Task: estimate the r2SCAN with the RPA's correction result for neutral Vac_C in Zr4C3 (C2/m, no. 12).
Answer: RPA-corrected E_f(V_X) for the most electronegative element X 1.46 eV

Q: What does r2SCAN with the RPA's correction give for neutral Vac_Al in ordered Hf0.5Ti0.5Al3 (P4/mmm, no. 123)?
A: The RPA-corrected E_f(V_X) for the most electronegative element X is 2.35 eV.